DFT results

According to r2SCAN meta-GGA, NiPt (P2/m) has a size of the spin moment per platinum atom with spin-orbit interaction included of 0.15 μB.
According to r2SCAN+U, NaRa2PuO6 (Fm-3m) has a size of the spin moment per plutonium atom with spin-orbit interaction included of 1.13 μB.
According to r2SCAN meta-GGA, Ti5Nb2Au (I4/mmm) has a size of the spin moment per niobium atom with spin-orbit interaction included of 0.33 μB.
According to r2SCAN meta-GGA, EuAuGe (Imm2) has a size of the spin moment per europium atom with spin-orbit interaction included of 6.77 μB and a net spin magnetic moment including spin–orbit interaction of 7.05 μB per formula unit.
At the r2SCAN meta-GGA level, Yb3H8 (P-31m) shows a size of the spin moment per ytterbium atom with spin-orbit interaction included of 0.49 μB and a net spin magnetic moment including spin–orbit interaction of 0.18 μB per formula unit.
At the r2SCAN meta-GGA level, Na2Ni2NpSe4 (P-1) shows a size of the spin moment per nickel atom with spin-orbit interaction included of 0.88 μB and a size of the spin moment per neptunium atom with spin-orbit interaction included of 3.01 μB.
According to r2SCAN meta-GGA, MgHfCoRh (F-43m) has a size of the spin moment per cobalt atom with spin-orbit interaction included of 1.15 μB.
According to r2SCAN+U, Rb3Tl3CoF8 (R-3m) has a size of the spin moment per cobalt atom with spin-orbit interaction included of 2.66 μB and a net spin magnetic moment including spin–orbit interaction of 3.00 μB per formula unit.
According to r2SCAN meta-GGA, KAm2NbO6 (C2/m) has a size of the spin moment per americium atom with spin-orbit interaction included of 5.22 μB.
According to r2SCAN+rVV10, NiCrTe4 (C2/m) has a size of the spin moment per chromium atom with spin-orbit interaction included of 2.94 μB.
According to r2SCAN meta-GGA, Na3CmF8 (I4/mmm) has a magnitude of the Cm spin magnetic moment with spin-orbit coupling of 4.87 μB and a net spin magnetic moment including spin–orbit interaction of 4.83 μB per formula unit.
At the r2SCAN meta-GGA level, Ba3Sc2AmO9 (P-3m1) shows a size of the spin moment per americium atom with spin-orbit interaction included of 2.90 μB.
According to r2SCAN meta-GGA, CaUPd6 (P4/mmm) has a size of the spin moment per uranium atom with spin-orbit interaction included of 1.54 μB.
At the r2SCAN+rVV10 level, AlTa4Te6Se2 (Imm2) shows a size of the spin moment per tantalum atom with spin-orbit interaction included of 0.14 μB and a net spin magnetic moment including spin–orbit interaction of 0.96 μB per formula unit.
According to r2SCAN meta-GGA, Sc6MnSb2 (P-62m) has a size of the spin moment per scandium atom with spin-orbit interaction included of 0.44 μB, a size of the spin moment per manganese atom with spin-orbit interaction included of 3.44 μB and a net spin magnetic moment including spin–orbit interaction of 1.23 μB per formula unit.
At the r2SCAN meta-GGA level, MnAu6Ga (C2/m) shows a size of the spin moment per manganese atom with spin-orbit interaction included of 4.32 μB and a net spin magnetic moment including spin–orbit interaction of 4.49 μB per formula unit.